Simulation summary

a free-standing (001) film of 6 cation layers cut from polar orthorhombic (Pca21) HfO2 (polar axis c, at -1.5% biaxial strain, with 1 × (OH⁻ added on the positive face and H⁺ added on the negative face) per 25 Å² cell) was studied in HSE06 on r2SCAN+rVV10 geometries (remark: not checked against measurements; sensitive to the arrangement of H; the k-mesh can miss a band edge), where its ionization energy (IE) of the surface toward which the polarization points equals 7.13 eV, its IP on the negative side of the polarization equals 7.41 eV, its electron affinity χ of the positively poled surface equals 2.23 eV, its electron affinity (negative polarization face) equals 2.51 eV and its calculated band gap Eg (counting any surface states) equals 4.9 eV.

The initial uptake of TaCl5 after the inhibitor butanethiol (100 Pa; a layer with a one-molecule gap in each cell wherever it stays) on pristine Cu(111) against a methylated amorphous SiO2 model of SiOCH bearing 2.8 Si-CH3 and 1.4 OH groups per nm² (p_precursor = 10 Pa) was studied in transition-state theory on optB88-vdW//r2SCAN+rVV10 (no better than guessing on published processes) (remark: r2SCAN+rVV10 missed its lab check on sticking probabilities; first steps on ideal surfaces, not a film's selectivity; one patch of a glass that a learned potential made; the limits are for a further step that takes 1 s or no time; the slab may have a lower form; this approach missed its lab check on selectivity), where its log10 uptake-rate ratio, Cu(111) over SiOCH, at 250 °C (lower bound) equals -19.1 and its upper limit of the common logarithm of the uptake rate on Cu(111) divided by that on SiOCH, 250 °C equals -7.9.

the aqueous cleavage of the Sn-O bond of Sn(CH3)(OH)2-OSn(OH)2CH3 (a cluster model of a tin-oxo resist) by NH3 (3 further explicit waters, etchant at 1 mol/L, a path on which the metal first binds the new group) was studied in PBE0-D3(BJ)/SMD//B3LYP-D4 (remark: this method missed its lab check; the change with temperature is unreliable; the metal has fewer neighbors than in many solids, so may react far more easily than its film; the metal may hold too few waters; ωB97M-V's barriers on metals are below measured ones; forms with a further bridge, which can be much lower, were left out), where its lg(k/s⁻¹) per bond from Eyring theory at 80 °C and c(etchant) = 1 mol/L equals 8.7.

Within r2SCAN+rVV10, butanethiol adsorbed on Si0.5Ge0.5(100), with OH on each dimer's Si and H on its Ge, on alternate sides of the row (in-plane cell area 1.22 nm²) (remark: one random arrangement of the alloy) is found to have a minimum S(molecule)–H(surface) distance of 2.30 Å.

Within rev-vdW-DF2, cyclic C(CHCH2)CHCHCHCHCH adsorbed on the Mo(111) surface (remark: this method missed its lab check on binding energies) is found to have a harmonic Gibbs free energy of adsorption at 10 Pa and 200 °C of -1.81 eV, a harmonic Gibbs free energy of adsorption at 10 Pa and 300 °C of -1.50 eV and a harmonic Gibbs free energy of adsorption at 10 Pa and 400 °C of -1.20 eV.

the gas-phase ion-pair formation e⁻ + SF2Br → SF2⁺ + Br⁻ + e⁻ was studied in PBE0-D3(BJ)//ωB97X-D3(BJ) (remark: not checked against measurements), where its 0 K thermochemical threshold energy equals 7.44 eV.

Within rev-vdW-DF2, the Pd-Al compound PdAl2 (space group Fm-3m) (remark: counts from a falsely ferromagnetic state of an element) is found to have a ΔHf(298 K), harmonic approximation of -0.628 eV per atom.

A pair made of Si on the Al site and an Al vacancy defect in α-aluminum(III) oxide (charge -1, spin 1/2, about C1 symmetry, nucleus: O with 4 Al at 1.86 to 2.01 Å, 2.5 Å from the atom with the most spin) was studied in PBEsol on HSE06 geometries, where its ¹⁷O Fermi contact term equals -9.94 MHz, its ¹⁷O axial hyperfine parameter b with A∥ = a + 2b equals -20.8 MHz, its ¹⁷O quadrupolar coupling constant CQ equals -1.13 MHz and its net spin within the atom's Voronoi cell equals 0.127 electrons.

Within LAK on r2SCAN geometries, an In atom (bonded to 6 O; 3.93 Å from the defect) at an O vacancy holding one H (charge -1; as H on metal; the missing O was bonded to 1 In and 3 Zn; nearest metals In at 1.9 Å, Zn at 1.9 Å, Zn at 2.3 Å, Zn at 2.4 Å and Zn at 3.6 Å) in amorphous ternary oxide containing indium and zinc in a mole ratio of 1 to 2 (remark: such values missed their lab check, which had only other elements; a learned potential made the glass; it may ionize in a larger cell; metals trap two of the electrons, and in HSE06 such forms are almost never as stable as charge +1) is found to have a ¹¹⁵In NQCC (C_Q) of -216 MHz.

Within PBEsol, O-deficient orthorhombic Pca2_1 ZrO2 with uncompensated vacancies on 1.56% of the O sites ((111) film, biaxial misfit strain +2%, Zr32O63 computational cell) (remark: not checked against measurements) is found to have a mean static k value at fixed strain of 29.1, a low-frequency dielectric constant along the growth direction at constant strain of 27.9, a mean optical dielectric constant of 5.79, a static k value along the long a-axis at fixed strain of 24.0, an εb at fixed strain (static) of 31.8 and a low-frequency dielectric constant along [001], the polar axis, at constant strain of 31.6.

Within r2SCAN-D4/SMD//B3LYP-D4, Si-H bond cleavage in SiH2(GeH3)-H (a cluster model of SiGe) by F⁻ in aqueous solution (3 additional explicit water molecules, 1 M etchant, associative mechanism) (remark: this method missed its lab check) is found to have a G_rel of the reactant complex (RC) at 25 °C, with the infinitely separated reactants set to zero of 33.3 kJ/mol, a Gibbs free energy of the first transition state (Si-F bond formation) relative to the separated reactants at 25 °C of 53.0 kJ/mol, a ΔGIM relative to the sum of the isolated reactants (adduct intermediate, T = 25 °C) of 44.0 kJ/mol, a relative Gibbs energy of TS2 (Si-H cleavage and H transfer, 25 °C, separated reactants = 0) of 98.6 kJ/mol and a ΔGPC relative to isolated reactants (T = 25 °C) of -25.8 kJ/mol.

Within rev-vdW-DF2, the band of the twist of CH2 bonded to two C (one mode per cell) at the reacting site after the step Si-H* + Si(nPr)(OMe)3 → Si-Si(nPr)(OMe)2* + MeOH on hydrogen-terminated silicon (100)-(2×1) with one hydrogen atom at each end of every dimer (1.2 nm² per periodic cell) (remark: not checked against measurements; the product may have lower forms) is found to have an IR intensity per cell with the field normal to the surface of 0.0 km/mol.

Within PBE0-D3(BJ)/SMD//B3LYP-D4, the aqueous cleavage of the Si-O bond of Si(OSiH3)F2-OSiH3 (a cluster model of SiO2) by H2O2 (keeping its O-O bond) (3 further explicit waters, etchant at 1 mol/L, associative path) (remark: this method missed its lab check) is found to have a G_rel of the reactant complex (RC) at 25 °C, with the infinitely separated reactants set to zero of 34.4 kJ/mol, a ΔGIM relative to the sum of the isolated reactants (adduct intermediate, T = 25 °C) of 57.3 kJ/mol, a G(TS2) − G(separated reactants) for Si–O bond breaking with H transfer at 25 °C of 77.8 kJ/mol and a ΔGPC relative to isolated reactants (T = 25 °C) of 62.5 kJ/mol.

the aqueous reaction H2O2 + SiH2(OH)(SnH3) → H2O + SiH2(OH)(OSnH3) (undissociated molecules at 1 mol/L in pure water, no explicit solvent) was studied in DLPNO-CCSD(T)/CBS//B3LYP-D4 plus ωB97M-V/SMD solvation (remark: checked against only a few measurements), where its ΔG_rxn at 25 °C equals -470.6 kJ/mol.

Within HSE06 (relaxed in HSE06), an O vacancy holding two H in amorphous In-Ga-Zn oxide (In:Ga:Zn = 5:1:6) (remark: a learned potential made the glass; not checked against measurements) is found to have a σ(Ea,min) over sites for a single metal-to-metal H hop, q = 0 of 0.48 eV.

Within PBEsol, monolayer WS2 with an adsorbed Rh_3 cluster (most favorable adsorption geometry found, cluster unreacted with the surface) (remark: the same calculation in r2SCAN+rVV10 missed its lab check) is found to have a cluster binding energy per atom vs. separated adatoms on the surface (positive = bound) of 0.61 eV, a detachment energy of one atom to an isolated adatom of 1.05 eV, an E/atom above the bulk metal of 2.49 eV and an Eb/n relative to isolated gas-phase atoms (positive = bound) of 4.18 eV.

Within RPBE//rev-vdW-DF2, CH2NC adsorbed at the (011) face of IrSi with Si termination (axis convention b < a < c) (remark: the same calculation in rev-vdW-DF2 missed its lab check) is found to have a formation energy E_f with respect to gaseous CH4, NH3 and H2 of 3.71 eV.

RuCpEt(CO)2 adsorbed on diamond(100)-(2×1), with one H on each dimer atom (undissociated, 0.99 molecules/nm²) was studied in rev-vdW-DF2//r2SCAN+rVV10 (remark: not checked against measurements), where its electronic adsorption energy ΔE_ads, exothermic negative equals -0.50 eV.

Vanadium (V, which isn't a vacancy) on Ga's site in zinc-blende GaAs (space group F-43m) (in the growth that favours it most, with chemical potentials relative to the elements of -1.33 eV for V and -0.9 eV for Ga) was studied in r2SCAN with HSE06 band edges (remark: the defect may not keep this charge in a larger cell; not checked against measurements), where its defect formation energy ΔHD,q (q = -2, EF = EV) equals 4.67 eV.

the gas-phase DEA channel BCl2(AsH3) + e⁻ → BCl2⁻ + AsH3 was studied in PBE0-D3(BJ)//ωB97X-D3(BJ) (remark: not checked against measurements), where its 0 K thermochemical threshold energy equals -0.60 eV.

Within r2SCAN, the cobalt monoaluminide (111) surface (space group Pm-3m) (Al termination, outermost surface Al site, 16.3 Å slab with Co-terminated back face, cleaved at a 0.81 Å interplanar gap, geometry optimized with 1×1 periodicity) (remark: r2SCAN probably overstates the clean faces' magnetism) is found to have an outward relaxation relative to the bulk-terminated position of 0.00 Å, a lateral displacement relative to the bulk-terminated position of 0.00 Å, a Bader charge of 1.29 e, a d_min(Al-Co) of 2.469 Å and an atomic magnetic moment of 0.01 Bohr magnetons.

a free-standing rutile (P42/mnm) TiO2(001) slab with 12 cation layers (adsorbate-free) was studied in r2SCAN+rVV10 (remark: this method missed its lab check), where its percentage change from bulk in the separation of cation layers 1 and 2 (labelled from the surface inwards, mean of upper and lower faces) equals -44.0 %, its percentage change from bulk in the separation of cation layers 2 and 3 (labelled from the surface inwards, mean of upper and lower faces) equals 38.3 %, its percentage change from bulk in the separation of cation layers 3 and 4 (labelled from the surface inwards, mean of upper and lower faces) equals -26.9 %, its percentage change from bulk in the separation of cation layers 4 and 5 (labelled from the surface inwards, mean of upper and lower faces) equals 24.8 %, its percentage change from bulk in the separation of cation layers 5 and 6 (labelled from the surface inwards, mean of upper and lower faces) equals -20.8 % and its percentage change from bulk in the separation of cation layers 6 and 7 (labelled from the surface inwards, mean of upper and lower faces) equals 21.4 %.

Within r2SCAN+rVV10, interstitial C inside the layer in free-standing monolayer InSe (remark: such values missed their lab check) is found to have a (2+/+) charge transition level above the VBM of -0.73 eV, a (2+/+) charge transition level below the CBM of 2.80 eV, a position of the +2/+1 defect transition level relative to E_vac of -7.00 eV, a (-/2-) charge transition level above the VBM of 2.34 eV, a (-/2-) charge transition level below the CBM of -0.27 eV and a position of the -1/-2 defect transition level relative to E_vac of -3.93 eV.

Within B3LYP-D4/C-PCM with no outer waters, [TiO(H3SiO4)(OH)2]- (solvent: water) (tetrahedral, singlet, ligand bound by 1 O, protonated at O ×3; ligand, in any protonation state: silicate) is found to have a Ti–O(ligand) distance of 1.898 Å, a r(Ti-oxo) of 1.685 Å, a shortest bond distance r(Ti–OH) of 1.869 Å and a longest Ti–OH bond length of 1.882 Å.